Relaxed structures from a DFT study of Co on Al's site at the threading screw (c-type) dislocation in AlN (P63mc)

They can include metastable forms and reference structures, such as a clean host or a free molecule. Learned potentials proposed many of the starting structures, and made any amorphous part.

The defect in the dipole's cell (Al335CoN336, net moment 2 μB), relaxed in r2SCAN:
672
Lattice="17.0646 -18.8737 2.4891 20.2065 18.8737 -2.4891 0 0 9.9566" pbc="T T T"
N 26.641 11.683 -1.414
N 17.375 11.672 -1.334
N 15.841 14.327 -1.326
N 20.455 11.693 -1.205
N 23.549 11.693 -1.233
N 18.903 14.406 -1.099
Al 14.23 9.884 -1.029
N 22 14.404 -1.047
Al 26.669 9.881 -0.869
Al 15.803 7.22 -0.827
Al 17.351 9.883 -0.769
Al 15.794 12.539 -0.832
N 20.443 17.11 -0.789
Al 25.119 7.186 -0.743
Al 20.452 9.887 -0.654
Al 23.56 9.887 -0.689
Al 25.115 12.579 -0.673
Al 17.351 4.502 -0.558
Al 18.902 7.189 -0.649
Al 22.01 7.188 -0.621
Al 18.895 12.585 -0.624
Al 22.004 12.584 -0.572
Al 20.459 4.495 -0.467
Al 23.577 4.489 -0.519
Al 17.331 15.271 -0.513
Al 20.445 15.278 -0.386
Al 18.91 1.807 -0.233
Al 22.026 1.803 -0.224
N 34.382 1.818 -0.235
N 4.91 4.508 -0.107
N 31.232 1.864 0.032
Al 1.797 0.885 0.094
Al 4.893 0.884 0.092
Al 35.96 0.882 0.148
N 7.978 4.614 0.094
Al 14.124 -0.923 0.199
N 9.332 2.073 0.171
N 32.834 4.521 0.227
Al 26.612 -0.92 0.257
Al 7.936 0.928 0.25
Al 32.789 0.921 0.284
N 9.597 7.205 0.397
Al 15.773 -3.578 0.494
Al 25.089 -3.593 0.515
Al 6.451 3.597 0.48
N 11.155 9.888 0.535
N 11.066 -4.498 0.603
N 29.802 -4.517 0.646
N 11.158 4.501 0.585
Al 11.063 1.499 0.671
N 29.719 4.498 0.703
Al 12.668 -3.526 0.825
Al 29.735 -1.428 0.782
Al 7.978 6.349 0.804
N 12.71 7.201 0.755
Al 26.61 -6.332 0.879
Al 28.106 -3.75 0.908
Al 31.321 3.527 0.925
Al 9.446 3.771 0.88
N 28.189 7.19 0.887
N 14.258 9.896 0.872
N 12.874 1.959 1.037
N 26.632 9.877 1.03
N 7.974 -4.485 1.059
N 31.502 -1.961 1.1
N 26.63 4.477 1.132
N 14.283 4.552 1.094
N 15.818 7.209 1.073
N 17.36 9.901 1.131
N 15.8 12.605 1.064
Al 11.131 -6.282 1.182
N 9.558 -1.736 1.224
Al 11.117 6.302 1.163
N 25.087 7.183 1.154
N 20.449 9.896 1.247
N 23.542 9.895 1.212
N 25.087 12.596 1.23
Al 9.572 -8.988 1.325
Al 29.741 -6.304 1.257
N 4.896 -4.475 1.349
N 28.218 1.713 1.277
N 17.35 4.472 1.342
Al 29.781 6.281 1.292
N 18.903 7.183 1.252
N 21.997 7.183 1.281
Al 12.672 8.995 1.311
N 18.9 12.611 1.276
N 21.994 12.603 1.328
N 20.448 4.472 1.435
N 23.548 4.473 1.384
N 17.334 15.317 1.378
Al 9.562 -3.618 1.514
N 6.423 -1.774 1.53
Al 28.221 8.981 1.472
Al 14.219 11.686 1.465
N 20.438 15.306 1.512
Al 8.014 -6.299 1.555
Al 31.322 -3.684 1.617
N 34.397 -1.746 1.643
N 15.774 1.747 1.577
N 25.078 1.77 1.573
Al 28.217 3.597 1.58
Al 12.705 3.68 1.556
Al 14.237 6.342 1.571
Al 26.666 6.291 1.642
Al 15.787 9.005 1.617
N 3.342 -1.768 1.672
N 18.886 1.767 1.668
N 21.993 1.768 1.678
Al 25.105 8.981 1.721
Al 17.333 11.692 1.744
Al 26.649 11.652 1.669
Al 15.744 14.396 1.73
Al 17.336 6.295 1.81
Al 18.892 8.989 1.798
Al 22 8.988 1.835
Al 23.55 11.683 1.844
Al 6.463 -3.609 1.918
Al 15.776 3.605 1.912
Al 20.447 6.291 1.912
Al 23.556 6.291 1.862
Al 20.44 11.689 1.871
N 17.309 -0.931 1.99
N 20.434 -0.925 1.979
N 23.542 -0.932 2.011
N 1.79 0.926 1.995
N 4.895 0.931 1.998
N 35.942 0.932 2.044
Al 25.113 3.605 1.966
Al 18.869 14.389 1.977
Al 21.991 14.38 2.03
Al 3.351 -3.6 2.078
N 14.1 -0.976 2.119
N 26.599 -0.949 2.132
N 7.941 0.942 2.116
Al 18.888 3.599 2.073
Al 22 3.599 2.089
Al 7.876 -0.885 2.226
Al 10.666 -0.715 2.205
Al 14.141 0.946 2.185
N 32.745 0.968 2.207
N 18.864 -14.374 2.335
N 18.877 -3.611 2.258
N 21.992 -3.612 2.273
Al 4.886 -0.91 2.339
Al 32.769 -0.949 2.268
Al 29.31 0.715 2.296
Al 17.322 0.909 2.334
Al 26.542 0.886 2.263
Al 20.419 17.072 2.281
N 15.744 -14.369 2.433
N 20.432 -6.294 2.437
N 15.756 -3.617 2.39
N 25.104 -3.622 2.419
Al 1.79 -0.908 2.381
Al 35.945 -0.909 2.388
Al 20.437 0.909 2.367
Al 23.535 0.908 2.356
N 10.972 1.001 2.433
N 6.469 3.622 2.387
N 17.314 -11.685 2.518
N 20.424 -11.678 2.485
N 18.874 -8.987 2.52
N 17.321 -6.297 2.492
N 23.547 -6.302 2.53
N 23.521 -11.646 2.602
N 15.767 -8.998 2.636
N 21.981 -8.977 2.551
N 29.628 -1.006 2.556
N 14.2 -11.67 2.7
N 25.1 -8.995 2.729
N 14.209 -6.336 2.693
N 12.638 -3.679 2.731
Al 15.746 -1.767 2.728
Al 18.877 -1.781 2.663
Al 21.987 -1.782 2.678
Al 3.346 1.783 2.678
N 9.551 3.698 2.74
N 8.023 6.327 2.704
N 26.648 -6.327 2.778
N 28.182 -3.706 2.765
Al 25.073 -1.786 2.796
Al 6.429 1.787 2.775
Al 34.382 1.768 2.799
N 31.285 3.668 2.835
Al 17.314 -15.293 2.882
Al 20.417 -15.294 2.857
N 12.642 -8.988 2.891
Al 20.434 -4.476 2.911
Al 18.874 -12.595 3.035
N 11.076 -11.674 3.006
Al 17.332 -4.477 2.967
Al 23.536 -4.483 2.994
Al 9.489 1.852 3.046
Al 4.904 4.487 2.968
Al 14.211 -15.29 3.055
Al 15.773 -12.592 3.141
Al 21.969 -12.585 3.079
Al 17.333 -9.896 3.147
Al 20.427 -9.885 3.107
Al 18.884 -7.182 3.07
Al 21.978 -7.175 3.095
N 11.083 -6.299 3.084
Al 28.106 -1.87 3.08
N 11.159 6.278 3.063
Al 23.515 -9.869 3.22
N 9.533 -8.987 3.223
Al 15.792 -7.202 3.196
N 29.776 -6.287 3.157
Al 14.244 -4.535 3.177
Al 7.974 4.524 3.225
N 29.736 6.301 3.192
N 12.71 8.972 3.212
Al 14.23 -9.886 3.331
Al 25.072 -7.197 3.272
Al 26.609 -4.521 3.271
Al 12.726 -1.956 3.315
Al 32.888 4.533 3.27
Al 12.671 -12.579 3.39
N 9.42 -3.723 3.384
Al 31.366 1.947 3.424
N 28.191 8.99 3.372
N 14.263 11.673 3.362
Al 26.632 -9.878 3.468
Al 12.679 -7.198 3.481
N 7.953 -6.329 3.456
N 31.279 -3.524 3.51
N 12.673 3.525 3.454
N 28.08 3.707 3.459
N 14.252 6.273 3.466
N 26.612 6.325 3.545
Al 9.565 7.194 3.468
N 15.809 8.977 3.515
Al 11.122 -9.892 3.63
Al 28.183 -7.191 3.573
N 25.081 8.993 3.622
Al 11.124 9.889 3.616
N 17.362 11.683 3.641
N 26.632 11.671 3.57
N 15.822 14.385 3.615
Al 11.099 -4.51 3.669
Al 29.694 -4.503 3.745
Al 11.074 4.497 3.683
N 17.351 6.269 3.709
N 18.905 8.977 3.697
N 21.996 8.985 3.737
N 23.544 11.699 3.745
Al 9.565 -7.206 3.841
N 6.422 -3.576 3.828
N 10.96 -1.374 3.8
N 15.791 3.563 3.803
Al 29.746 4.511 3.763
N 20.447 6.273 3.812
N 23.537 6.277 3.765
Al 12.664 7.19 3.844
N 20.45 11.695 3.772
N 29.613 1.345 3.896
N 25.077 3.575 3.875
N 18.896 14.407 3.88
N 22 14.407 3.932
N 3.33 -3.571 3.978
N 18.891 3.572 3.971
N 21.987 3.571 3.989
Al 28.217 7.203 3.958
Al 14.226 9.884 3.951
N 7.896 -0.868 4.073
N 14.133 0.867 4.1
N 26.566 0.872 4.123
Al 14.202 4.488 4.147
Al 15.778 7.191 4.15
Al 26.661 9.877 4.113
Al 15.784 12.576 4.124
Al 7.962 -4.593 4.175
Al 9.282 -2.053 4.208
N 4.87 -0.877 4.239
N 32.711 -0.87 4.183
N 17.316 0.877 4.227
Al 26.617 4.583 4.241
Al 25.094 7.214 4.237
Al 17.338 9.884 4.205
N 20.45 17.11 4.182
Al 30.992 -1.749 4.281
N 1.776 -0.878 4.28
N 35.92 -0.875 4.281
N 20.434 0.88 4.266
N 23.526 0.875 4.255
Al 12.472 1.768 4.258
Al 27.955 2.048 4.296
Al 18.887 7.188 4.327
Al 20.444 9.889 4.323
Al 23.551 9.896 4.29
Al 25.113 12.583 4.306
Al 4.893 -4.502 4.427
Al 17.319 4.493 4.417
Al 21.996 7.193 4.359
Al 18.89 12.585 4.353
Al 22 12.587 4.406
Al 20.438 4.496 4.511
Al 23.544 4.5 4.462
Al 17.328 15.278 4.46
N 15.812 -1.823 4.623
N 18.902 -1.81 4.562
N 22.016 -1.809 4.579
N 3.369 1.809 4.579
Al 15.715 1.802 4.597
Al 20.446 15.279 4.588
Al 6.423 -1.808 4.667
N 25.15 -1.809 4.697
Al 34.31 -1.795 4.666
N 6.509 1.809 4.677
Al 18.87 1.806 4.738
Al 25.074 1.805 4.698
N 34.424 1.825 4.696
N 17.308 -15.26 4.782
N 20.422 -15.261 4.758
N 20.45 -4.496 4.812
Al 3.333 -1.807 4.756
Al 21.985 1.806 4.76
N 18.875 -12.577 4.936
N 17.337 -4.505 4.866
N 23.574 -4.499 4.897
N 28.3 -1.888 4.912
N 9.69 1.857 4.903
N 4.934 4.499 4.871
N 14.19 -15.256 4.951
N 15.759 -12.574 5.042
N 21.985 -12.569 4.981
N 17.329 -9.894 5.047
N 20.437 -9.881 5.008
N 18.888 -7.192 4.971
N 22 -7.185 4.996
N 23.545 -9.873 5.119
N 15.79 -7.225 5.095
N 14.269 -4.612 5.074
N 12.914 -2.071 5.148
Al 17.355 -0.882 5.062
Al 20.454 -0.884 5.057
Al 23.569 -0.883 5.097
Al 1.809 0.886 5.072
Al 4.926 0.882 5.081
Al 35.979 0.885 5.113
N 8.054 4.516 5.116
Al 17.303 -17.09 5.187
N 14.21 -9.876 5.23
N 25.115 -7.201 5.17
N 26.694 -4.52 5.165
Al 14.311 -0.927 5.225
Al 26.762 -0.93 5.211
Al 8.121 0.924 5.18
N 32.893 4.605 5.167
N 12.649 -12.54 5.282
Al 18.897 -3.577 5.337
Al 32.935 0.922 5.319
N 31.517 2.05 5.277
Al 18.87 -14.394 5.413
N 26.669 -9.889 5.367
N 12.649 -7.202 5.383
Al 22.003 -3.578 5.351
N 9.611 7.195 5.366
Al 15.767 -14.394 5.511
N 11.09 -9.885 5.531
N 28.235 -7.206 5.472
Al 20.44 -6.275 5.516
Al 15.797 -3.594 5.456
Al 25.112 -3.578 5.505
Al 6.474 3.58 5.475
N 11.158 9.885 5.515
Al 17.331 -11.695 5.596
Al 20.425 -11.686 5.563
Al 18.885 -8.984 5.597
Al 21.979 -8.973 5.631
Al 17.344 -6.285 5.567
Al 23.544 -6.277 5.612
N 11.088 -4.498 5.568
N 29.804 -4.514 5.64
N 11.178 4.499 5.576
Al 23.513 -11.668 5.69
Al 15.797 -9.001 5.716
N 9.536 -7.197 5.742
Al 11.184 -1.498 5.65
N 29.725 4.516 5.662
N 12.706 7.189 5.741
Al 14.233 -11.674 5.773
Al 25.084 -8.984 5.808
Al 14.27 -6.346 5.786
Al 29.827 1.369 5.765
Al 9.578 3.528 5.801
Al 8.018 6.295 5.775
N 14.261 9.882 5.849
Al 26.645 -6.29 5.853
Al 12.801 -3.768 5.859
Al 28.213 -3.525 5.852
N 28.186 7.209 5.859
Al 12.678 -8.992 5.969
N 9.372 -1.957 6.02
Al 31.42 3.759 5.956
N 14.271 4.484 6.03
N 15.812 7.187 6.046
N 26.642 9.901 6.012
N 15.836 12.557 6.026
Al 11.123 -11.678 6.09
Al 11.129 -6.299 6.148
N 7.962 -4.549 6.079
N 28.062 1.927 6.124
N 26.622 4.536 6.146
N 25.083 7.205 6.138
N 17.367 9.879 6.104
Al 29.736 -6.287 6.244
N 31.301 -1.763 6.236
N 12.687 1.738 6.196
Al 11.115 6.283 6.153
N 18.905 7.177 6.228
N 20.454 9.892 6.225
N 23.544 9.903 6.191
N 25.1 12.608 6.205
Al 9.573 -8.99 6.3
N 4.894 -4.468 6.327
N 17.35 4.475 6.32
Al 29.777 6.307 6.261
N 21.999 7.183 6.26
Al 12.675 8.986 6.289
N 18.912 12.599 6.255
N 22.003 12.604 6.306
N 20.452 4.471 6.413
N 23.551 4.471 6.363
Al 14.235 11.671 6.433
N 17.374 15.305 6.37
Al 9.541 -3.677 6.539
Al 31.298 -3.62 6.54
N 15.822 1.774 6.502
Al 12.683 3.618 6.486
Al 14.232 6.299 6.525
Al 28.226 8.997 6.451
N 20.463 15.304 6.488
Al 8.008 -6.339 6.557
N 34.415 -1.755 6.571
N 6.471 -1.745 6.563
N 25.125 1.747 6.595
N 18.904 1.769 6.64
Al 28.206 3.674 6.622
Al 26.662 6.331 6.643
Al 15.787 8.987 6.589
Al 26.673 11.687 6.647
N 3.356 -1.764 6.657
N 22.012 1.766 6.662
Al 25.11 9 6.703
Al 17.354 11.661 6.721
Al 15.829 14.301 6.727
Al 17.338 6.294 6.788
Al 23.56 6.292 6.842
Al 18.899 8.98 6.776
Al 22.005 8.989 6.814
Al 20.453 11.683 6.85
Al 23.562 11.69 6.822
Al 6.469 -3.603 6.897
Al 15.782 3.609 6.889
Al 25.122 3.601 6.946
Al 20.45 6.289 6.89
N 17.354 -0.93 6.968
N 20.46 -0.925 6.958
N 23.581 -0.932 6.993
N 1.813 0.927 6.973
N 4.937 0.932 6.976
N 35.977 0.937 7.018
Al 18.895 3.6 7.048
Al 18.904 14.375 6.956
Al 22.012 14.38 7.008
N 17.316 -17.061 7.086
Al 3.355 -3.597 7.06
N 26.771 -0.971 7.123
N 14.307 -0.941 7.09
N 8.146 0.977 7.101
Al 22.008 3.597 7.071
N 18.893 -3.611 7.238
Al 8.105 -0.944 7.169
Co 30.284 -0.657 7.238
Al 11.577 0.72 7.178
Al 14.368 0.886 7.199
Al 26.738 0.928 7.225
N 32.927 0.963 7.187
N 18.876 -14.375 7.314
N 22.008 -3.613 7.251
Al 4.923 -0.908 7.321
Al 32.943 -0.869 7.281
Al 17.36 0.911 7.309
Al 20.457 0.909 7.345
Al 23.573 0.907 7.341
Al 20.471 17.068 7.265
N 15.76 -14.365 7.411
N 20.442 -6.296 7.416
N 15.779 -3.62 7.362
N 25.129 -3.616 7.401
N 11.277 -0.996 7.409
Al 1.805 -0.907 7.358
Al 35.97 -0.906 7.356
N 6.49 3.618 7.37
N 17.323 -11.682 7.496
N 20.436 -11.682 7.464
N 18.881 -8.989 7.499
N 21.992 -8.985 7.531
N 17.331 -6.3 7.468
N 23.558 -6.299 7.511
N 23.547 -11.675 7.587
N 15.775 -8.99 7.615
Al 18.904 -1.781 7.645
N 14.219 -11.645 7.673
N 25.109 -8.996 7.706
N 14.226 -6.323 7.687
N 26.671 -6.321 7.745
N 12.696 -3.695 7.719
Al 15.819 -1.784 7.749
Al 22.013 -1.782 7.655
Al 25.144 -1.77 7.738
N 29.793 1.011 7.708
Al 3.371 1.783 7.652
Al 6.5 1.769 7.711
N 9.607 3.68 7.707
N 8.036 6.336 7.667
Al 20.431 -15.295 7.835
N 28.257 -3.638 7.761
Al 34.454 1.794 7.822
N 31.328 3.696 7.815
Al 17.325 -15.293 7.861
N 12.646 -8.978 7.869
Al 17.346 -4.483 7.942
Al 20.447 -4.478 7.889
Al 4.915 4.479 7.949
Al 14.225 -15.276 8.021
Al 18.882 -12.596 8.014
N 11.088 -11.66 7.993
Al 18.891 -7.184 8.049
N 11.088 -6.274 8.049
Al 23.553 -4.477 7.974
Al 12.757 -1.849 8.023
Al 15.781 -12.585 8.116
Al 21.981 -12.594 8.061
Al 17.339 -9.893 8.127
Al 20.434 -9.888 8.086
Al 21.988 -7.179 8.073
N 29.785 -6.296 8.145
Al 31.401 1.859 8.139
N 11.162 6.299 8.055
Al 23.529 -9.884 8.196
N 9.537 -8.967 8.202
Al 15.803 -7.197 8.183
Al 25.087 -7.193 8.241
Al 14.273 -4.52 8.205
Al 26.651 -4.508 8.205
Al 28.221 -1.866 8.237
Al 8.002 4.537 8.154
N 29.739 6.284 8.162
N 12.713 8.983 8.189
Al 14.239 -9.87 8.311
Al 9.518 1.957 8.294
Al 32.912 4.524 8.292
N 14.27 11.668 8.333
Al 12.704 -12.531 8.375
Al 26.636 -9.888 8.444
N 31.43 -3.677 8.422
N 9.573 -3.522 8.437
N 12.825 3.723 8.356
N 14.292 6.328 8.426
N 28.194 8.981 8.351
Al 12.683 -7.187 8.454
N 7.994 -6.27 8.452
N 28.226 3.526 8.517
N 26.65 6.27 8.538
Al 9.566 7.197 8.451
N 15.822 8.992 8.49
Al 11.125 -9.876 8.611
Al 28.19 -7.192 8.556
Al 11.146 4.51 8.642
N 25.095 8.979 8.601
Al 11.122 9.884 8.593
Al 11.172 -4.493 8.665
Al 29.772 -4.505 8.707
N 17.365 6.277 8.691
N 23.552 6.268 8.741
N 18.914 8.975 8.677
N 22.003 8.98 8.714
Al 9.583 -7.186 8.832
N 6.455 -3.561 8.789
N 11.284 1.376 8.775
N 15.823 3.576 8.799
N 25.11 3.558 8.838
Al 29.813 4.5 8.767
N 20.459 6.271 8.79
Al 12.68 7.204 8.81
N 29.923 -1.195 8.864
N 18.914 3.572 8.948
Al 28.231 7.189 8.946
N 3.354 -3.571 8.958
N 14.348 0.869 9.046
N 22.01 3.57 8.969
Al 8.044 -4.486 9.133
N 8.113 -0.865 9.084
N 32.993 -0.851 9.134
N 26.759 0.854 9.134
Al 14.283 4.593 9.146
Al 31.594 -2.009 9.242
Al 9.774 -1.767 9.244
N 4.93 -0.875 9.214
N 17.374 0.878 9.208
N 20.465 0.879 9.244
N 23.583 0.874 9.235
Al 12.962 2.054 9.181
Al 26.697 4.479 9.204
N 1.815 -0.878 9.257
N 36 -0.872 9.257
Al 28.46 1.723 9.252
Al 4.926 -4.491 9.402
N 18.877 -1.807 9.546
Al 6.531 -1.801 9.582
N 21.997 -1.811 9.554
N 25.101 -1.825 9.636
N 3.347 1.812 9.552
N 6.435 1.825 9.607
Al 15.821 1.809 9.638
Al 25.182 1.795 9.625
N 20.434 -15.261 9.735
Al 3.377 -1.805 9.726
N 15.736 -1.807 9.651
Al 34.455 -1.805 9.702
N 17.319 -15.258 9.761
N 17.313 -4.496 9.845
N 20.436 -4.495 9.79
N 14.209 -15.246 9.925
N 18.877 -12.574 9.914
N 23.553 -4.505 9.874
N 12.554 -1.855 9.88
N 15.764 -12.566 10.017
N 21.989 -12.575 9.961
N 17.323 -9.884 10.027
N 20.433 -9.882 9.987
N 18.877 -7.188 9.95
N 21.99 -7.187 9.973
Al 20.44 -0.885 10.035
N 23.539 -9.879 10.093
N 15.766 -7.195 10.08
N 25.095 -7.221 10.141
N 26.629 -4.595 10.101
N 14.191 -4.513 10.096
N 28.059 -2.04 10.128
Al 17.32 -0.88 10.051
Al 23.546 -0.886 10.063
Al 17.327 -17.089 10.167
N 14.207 -9.871 10.21
N 12.661 -12.546 10.274
N 26.666 -9.889 10.346
Al 18.881 -3.576 10.315
Al 21.988 -3.579 10.329
Al 18.879 -14.392 10.391
N 12.636 -7.193 10.353
Al 15.779 -14.384 10.487
Al 20.428 -11.687 10.541
N 11.09 -9.884 10.509
N 28.225 -7.208 10.457
Al 17.333 -6.276 10.549
Al 20.432 -6.274 10.493
Al 17.332 -11.688 10.574
Al 18.881 -8.981 10.576
Al 21.976 -8.975 10.607
Al 23.532 -6.283 10.585
Al 23.518 -11.672 10.659
Al 15.787 -8.983 10.695
N 9.539 -7.191 10.729
Al 14.239 -11.669 10.759
Al 25.074 -8.996 10.784
Al 14.229 -6.292 10.758
Al 12.676 -8.982 10.947
Al 11.125 -11.68 11.064
N 17.3 -17.061 12.068
